Relaxed structures from a DFT study of interstitial H near the interface of Al2O3 on As-terminated GaAs(001)

They can include metastable forms and reference structures, such as a clean host or a free molecule. Learned potentials proposed many of the starting structures, and made any amorphous part.

A periodic cell (Al112As112Ga96H9O156, charge -1), relaxed in HSE06:
485
Lattice="11.3358 11.3358 0 -11.3358 11.3358 0 -0.0883 -0.3394 31.3893" pbc="T T T"
As -1.723 3.425 0.071
As 3.629 14.853 0.246
As 1.141 17.872 0.246
As -3.752 18.738 0.215
As 1.113 6.499 0.272
As -3.754 7.321 0.335
As -10.467 11.676 0.324
As -7.703 14.862 0.253
As 0.843 11.752 0.358
H 0.043 5.446 0.525
As -1.049 10.03 0.54
H 0.065 16.822 0.479
As -1.05 21.31 0.474
As -6.449 10.148 0.688
As 4.826 10.176 0.757
As -4.765 11.927 0.933
As 6.56 11.925 0.916
Ga -2.742 16.688 1.342
Ga -2.744 5.272 1.411
Ga -0.208 13.868 1.535
Ga -0.148 2.485 1.615
Ga 2.719 5.272 1.691
Ga -5.951 14.027 1.739
Ga 5.378 14.013 1.734
Ga 2.71 16.617 1.672
Ga 0.025 8.078 1.783
Ga 5.919 8.212 1.824
Ga -8.568 11.004 1.836
Ga 0.035 19.437 1.766
Ga -5.436 8.19 1.864
Ga 2.736 11.049 1.875
Ga 8.596 10.92 2.025
Ga -2.767 10.942 2.092
As 4.261 6.756 3.013
As -4.256 15.348 2.964
As 7.068 15.307 2.998
As 4.245 18.076 3.036
As 1.332 3.843 3.144
As -1.481 6.679 3.121
As 1.301 15.187 3.106
As -1.48 18.035 3.095
As 1.429 9.498 3.228
As 1.455 20.819 3.228
As -7.211 12.496 3.255
As -1.405 12.53 3.266
As 4.115 12.52 3.278
As 9.944 12.471 3.276
As 7.155 9.546 3.429
As -4.193 9.533 3.458
Ga -0.064 16.634 4.536
Ga -5.681 16.676 4.484
Ga 5.651 16.667 4.497
Ga -0.05 5.291 4.557
Ga 2.879 8.086 4.588
Ga -5.735 11.044 4.65
Ga -0.005 10.993 4.609
Ga 5.605 11.044 4.638
Ga -2.933 13.937 4.553
Ga 8.418 13.898 4.556
Ga 2.874 19.41 4.607
Ga 0.016 22.296 4.619
Ga -2.78 8.041 4.717
Ga -8.617 13.867 4.675
Ga 2.693 13.896 4.667
Ga -2.78 19.384 4.699
As -1.479 3.921 6.02
As -4.303 6.683 6.048
As 1.409 6.693 5.985
As -7.119 9.564 6.035
As -1.397 9.562 6.046
As 4.217 9.57 6.025
As -4.286 12.47 6.012
As 7.051 12.456 6.018
As -7.106 15.291 5.983
As -1.483 15.274 6.021
As 4.215 15.294 5.991
As -4.302 18.027 6.037
As 1.395 18.021 5.989
As -9.961 12.388 6.077
As 1.367 12.402 6.072
As -1.394 20.883 6.05
Ga -0.067 2.482 7.448
Ga 0.025 8.134 7.431
Ga -5.69 8.16 7.449
Ga 5.645 8.162 7.441
Ga -2.86 11.005 7.42
Ga 8.481 10.995 7.422
Ga -0.075 13.826 7.447
Ga -5.712 13.869 7.43
Ga 5.618 13.864 7.424
Ga 0.019 19.461 7.441
Ga -2.877 5.301 7.478
Ga 2.816 5.324 7.452
Ga -8.527 10.977 7.481
Ga 2.806 10.983 7.469
Ga -2.881 16.649 7.479
Ga 2.807 16.663 7.46
As -1.432 6.745 8.846
As 1.379 3.895 8.857
As 4.222 6.76 8.873
As 1.398 9.548 8.878
As -4.269 9.584 8.857
As 7.065 9.58 8.857
As -7.099 12.429 8.859
As -1.465 12.406 8.882
As 4.234 12.427 8.856
As 9.873 12.402 8.882
As -4.298 15.239 8.891
As 1.374 15.23 8.862
As 7.036 15.233 8.888
As -1.437 18.08 8.858
As 4.218 18.095 8.878
As 1.394 20.879 8.884
Ga -0.042 5.315 10.278
Ga -2.847 8.155 10.277
Ga 2.809 8.156 10.319
Ga -5.67 11.025 10.284
Ga -0.042 10.955 10.282
Ga 5.664 11.023 10.282
Ga -8.532 13.825 10.29
Ga -2.883 13.822 10.31
Ga 2.804 13.823 10.29
Ga 8.453 13.817 10.308
Ga -0.046 16.648 10.285
Ga -5.694 16.689 10.296
Ga 5.642 16.685 10.293
Ga -2.853 19.491 10.284
Ga 2.806 19.491 10.325
Ga -0.043 22.289 10.286
As -1.501 3.947 11.708
As -4.249 6.739 11.721
As 1.382 6.708 11.713
As -7.101 9.614 11.69
As -1.471 9.561 11.731
As 4.236 9.612 11.689
As -9.951 12.373 11.675
As 1.387 12.37 11.674
As -7.112 15.277 11.7
As -1.502 15.281 11.716
As 4.226 15.273 11.698
As 1.379 18.042 11.717
As -4.251 18.076 11.728
As -1.476 20.899 11.735
As -4.255 12.4 11.756
As 7.079 12.4 11.755
Ga -0.093 2.45 13.018
Ga -0.091 13.781 13.018
Ga -0.077 8.086 13.115
Ga -5.647 8.223 13.074
Ga 5.686 8.224 13.08
Ga -8.507 11.013 13.143
Ga 2.83 11.011 13.142
Ga -5.654 13.902 13.108
Ga 5.682 13.9 13.112
Ga -0.084 19.421 13.116
Ga -2.893 5.328 13.244
Ga 2.797 5.313 13.166
Ga -2.847 10.975 13.222
Ga 8.484 10.979 13.226
Ga 2.801 16.646 13.162
Ga -2.895 16.665 13.251
As 1.349 3.774 14.443
As 1.356 15.105 14.436
As 4.293 6.814 14.495
As 1.375 9.504 14.465
As -7.087 12.529 14.493
As 4.249 12.524 14.497
As 4.295 18.149 14.49
As 1.37 20.839 14.461
As -4.304 9.543 14.63
As 7.027 9.547 14.635
As -1.387 12.42 14.556
As 9.944 12.428 14.557
As -1.436 6.729 14.67
As -4.304 15.22 14.691
As 7.035 15.223 14.692
As -1.441 18.069 14.677
Ga -0.122 5.038 15.922
Ga 2.829 8.18 15.908
Ga 0.106 10.97 15.933
Ga -5.684 11.138 15.92
Ga 5.648 11.137 15.933
Ga -0.116 16.372 15.908
Ga 2.827 19.513 15.9
Ga 0.102 22.307 15.925
Ga -8.55 13.835 15.998
Ga 2.788 13.835 16
Ga -5.85 16.651 16.028
Ga 5.489 16.655 16.026
Ga -2.796 8.223 16.137
Ga -2.805 13.761 16.101
Ga 8.528 13.765 16.111
Ga -2.805 19.566 16.147
As 1.924 6.074 16.994
As 1.929 17.404 16.987
As -7.661 10.21 17.155
As -1.788 10.168 17.165
As 3.678 10.209 17.178
As 9.539 10.185 17.164
As 3.675 4.369 17.435
As -9.474 11.94 17.405
As 1.864 11.941 17.418
As 3.682 15.701 17.431
As -1.216 3.588 17.533
As -4.271 6.673 17.512
As -1.206 14.921 17.511
As -4.286 18.005 17.519
As -4.305 12.358 17.568
As 7.023 12.366 17.578
H -5.396 13.443 17.752
H 5.931 13.45 17.764
H 1.483 6.36 18.406
H 1.477 17.688 18.397
Al -2.653 5.188 18.632
Al -2.629 16.534 18.602
Al -1.312 9.84 19.438
Al -1.308 21.184 19.434
Al -7.115 10.278 19.505
Al 4.219 10.266 19.535
O -1.61 6.092 19.726
Al -4.961 7.407 19.709
Al 6.373 7.377 19.733
O -1.578 17.431 19.694
O -0.441 19.671 19.939
O -0.46 8.325 19.979
O -6.284 8.749 19.998
O 5.036 8.717 20.021
O -2.941 10.141 20.133
O 8.382 10.143 20.121
O -6.049 11.638 20.104
O 5.3 11.624 20.135
O -3.169 4.327 20.212
O -8.778 10.306 20.194
O 2.554 10.294 20.218
O -3.145 15.671 20.163
O 2.215 18.81 20.237
O 2.191 7.47 20.261
Al -4.078 11.471 20.297
Al 7.255 11.48 20.294
O -8.624 13.322 20.305
O -6.244 6.275 20.379
Al 1.16 9.063 20.441
O 0.052 10.641 20.435
O 2.727 13.293 20.35
Al 1.177 20.397 20.41
O 0.053 21.988 20.446
O 5.102 6.255 20.482
Al -9.861 11.898 20.473
Al 1.459 11.892 20.466
O -5.866 14.592 20.456
O 5.468 14.577 20.509
O -3.096 12.943 20.592
O 8.246 12.94 20.603
Al -6.905 13.138 20.609
O 0.249 13.289 20.639
O 0.364 15.955 20.64
O 0.251 1.953 20.661
O 0.345 4.63 20.699
Al 3.903 7.545 20.711
Al -7.409 7.569 20.69
O 7.761 7.735 20.747
Al 4.441 13.122 20.67
O -3.608 7.751 20.781
Al -4.091 14.418 20.847
O 2.843 15.99 20.821
Al 1.562 17.225 20.824
O 2.826 4.68 20.864
Al 1.534 5.908 20.88
Al -1.767 7.415 20.934
Al 7.231 14.398 20.9
Al -1.438 16.083 20.934
Al -1.732 18.741 20.911
Al 1.522 3.259 20.999
Al -1.467 4.75 20.968
Al 1.531 14.592 20.985
Al 4.578 4.696 21.178
Al 4.595 16.078 21.161
Al -1.36 1.644 21.331
Al -1.365 12.994 21.322
Al 7.881 9.238 21.802
Al -3.479 9.24 21.859
O -1.668 3.249 22.11
O -4.151 10.918 22.117
O 7.228 10.92 22.143
O -1.653 14.605 22.088
O -1.729 20.241 22.112
O -1.611 6.057 22.199
O -1.752 8.897 22.158
O 1.037 9.047 22.219
O -1.575 17.381 22.173
O 1.056 20.366 22.181
O 1.719 11.94 22.339
O -9.548 11.953 22.334
O 3.726 7.739 22.44
O -7.578 7.768 22.417
Al -0.432 10.112 22.438
O 4.411 12.976 22.441
O -6.939 13.055 22.377
Al -0.4 21.437 22.413
O -1.203 11.731 22.522
O 10.142 11.719 22.54
O 1.344 17.695 22.531
O 1.338 6.385 22.595
O -4.327 14.288 22.621
O 6.991 14.153 22.682
O 4.872 16.17 22.833
O 1.475 3.428 22.94
O 4.165 10.262 22.927
O 1.461 14.778 22.921
O -6.509 15.862 22.892
O -7.167 10.263 22.992
Al 2.083 19.241 23.038
Al 2.067 7.952 23.107
O 6.674 8.505 23.055
Al -7.909 11.739 23.072
Al 3.332 11.69 23.071
O -4.646 8.517 23.162
Al 4.942 8.813 23.207
Al -6.387 8.812 23.266
Al -2.764 3.019 23.476
Al -5.884 13.967 23.47
Al -2.769 14.416 23.456
Al 1.354 1.784 23.627
Al 1.294 13.147 23.619
Al 5.55 13.624 23.602
Al -3.839 11.557 23.747
Al 1.332 16.4 23.745
Al 1.323 5.045 23.754
Al 7.587 11.467 23.789
Al -1.801 5.926 23.922
Al -1.745 17.256 23.909
O -0.181 10.304 24.238
O -2.725 12.88 24.223
O -0.095 21.633 24.213
O 8.646 12.839 24.293
O -2.837 4.49 24.382
O -5.336 12.271 24.363
O -2.781 15.849 24.426
O -2.548 18.734 24.355
O -2.564 7.389 24.484
O 6.076 12.094 24.507
O -8.579 12.47 24.548
O 2.701 12.493 24.525
Al 4.635 5.058 24.637
O -2.714 10.41 24.57
O 8.721 10.37 24.604
Al -1.325 11.746 24.583
Al 10.081 11.696 24.577
Al 4.65 16.391 24.551
O 2.789 16.942 24.591
O -0.026 1.76 24.665
O -0.244 5.324 24.661
O 2.755 5.57 24.662
Al 6.823 7.611 24.663
O -0.083 13.147 24.66
O -0.2 16.736 24.686
O 2.076 19.809 24.694
Al -4.585 7.669 24.82
O 4.981 8.166 24.841
O 2.117 8.594 24.753
O -6.388 8.251 24.932
O 5.011 14.623 24.889
O -6.34 14.659 24.989
O -5.005 17.249 24.965
O -5.01 5.946 25.06
Al -2.208 8.896 25.353
Al -2.204 20.149 25.379
Al 0.791 20.824 25.448
Al 0.788 9.591 25.485
Al -3.821 4.89 25.845
Al -7.825 8.998 25.818
Al 3.683 8.809 25.86
O 4.023 10.535 25.902
Al -3.761 16.33 25.892
O -7.057 10.593 26.004
Al -5.718 11.724 26.006
O 7.529 8.492 26.079
Al 5.487 11.469 26.077
Al -8.459 11.871 26.235
Al 2.721 11.939 26.224
O -3.766 8.518 26.272
O -0.619 8.752 26.329
O -0.593 20.035 26.34
O -9.391 10.325 26.414
O 4.21 16.328 26.432
Al 2.803 17.34 26.366
Al -0.038 1.911 26.452
Al -0.525 5.034 26.468
O 4.208 5.048 26.511
Al 2.718 5.929 26.47
O 10.304 11.769 26.534
O -1.157 11.894 26.512
Al -0.119 13.372 26.456
O -2.314 5.575 26.619
O 1.599 10.632 26.553
Al -0.516 16.557 26.561
O -2.314 17.183 26.583
Al 4.789 14.682 26.686
O 4.453 12.769 26.816
O 1.646 13.371 26.821
Al -6.511 14.741 26.769
O 1.685 1.815 26.88
O -4.325 11.484 26.929
O -6.853 12.864 26.863
O 6.602 15.119 26.935
O 1.217 16.92 26.944
O -0.745 3.398 26.993
O 1.099 5.516 26.991
O 3.076 7.603 26.996
O -0.843 14.884 26.996
O -4.704 15.25 26.977
O 3.26 18.983 26.956
O 6.738 10.827 27.076
H 5.126 8.801 27.373
Al 6.715 8.771 27.602
Al -3.659 8.34 27.992
Al -0.283 8.665 28.144
Al -0.18 19.872 28.177
O 7.146 7.035 28.274
Al 10.328 11.491 28.307
Al -1.095 11.626 28.265
Al -2.497 5.58 28.393
O -7.466 14.526 28.432
O 4.006 14.493 28.394
Al -2.48 17.638 28.355
O -3.89 6.662 28.478
O -0.714 17.005 28.511
Al 1.619 2.249 28.631
O -1.998 8.6 28.64
Al -4.359 11.739 28.617
Al 1.5 13.672 28.59
O -0.197 1.668 28.746
O -0.81 5.443 28.742
O 0.964 7.571 28.705
O 0.069 10.32 28.732
Al 4.423 12.734 28.726
O -0.234 13.098 28.655
Al 6.837 14.82 28.706
O 1.197 18.939 28.697
O 0.233 21.556 28.673
Al 2.861 7.678 28.802
Al 6.893 11.329 28.775
Al -6.858 12.813 28.774
Al -4.439 15.146 28.757
Al 3.09 19.019 28.755
O -1.816 19.448 28.756
O -2.83 3.932 28.862
Al 1 5.661 28.915
O 6.343 13.138 28.885
O -2.862 15.885 28.911
Al 1.134 17.071 28.852
O 2.844 5.836 29.021
O 8.794 11.027 29.036
O 2.583 12.29 29.022
O -4.991 13.448 28.975
Al -0.956 15.152 28.98
Al -0.848 3.476 29.089
O 5.039 11.121 29.124
O -6.072 11.227 29.071
O -2.625 11.323 29.132
O -8.642 12.212 29.081
O 0.981 15.254 29.141
O 3 17.181 29.054
O 1.017 3.804 29.175
O -6.423 7.729 29.302
O -8.216 9.438 29.298
O -4.342 9.386 29.262
O 2.83 9.445 29.337
O 6.949 9.469 29.287
O -5.681 16.304 29.427
O 4.622 7.74 29.524
Al -9.493 10.66 29.513
Al 1.675 10.782 29.476
O 5.773 16.139 29.451
Al 3.929 4.518 29.628
Al 4.005 15.795 29.613
Al 6.077 6.693 29.659
Al -6.336 9.544 29.664
Al -5.164 6.524 29.767
Al 4.618 9.535 29.766
Al 8.679 9.302 29.857
Al -2.656 9.69 29.976
H -4.431 11.761 30.883
H 6.863 11.779 30.852
As -1.845 14.53 31.345
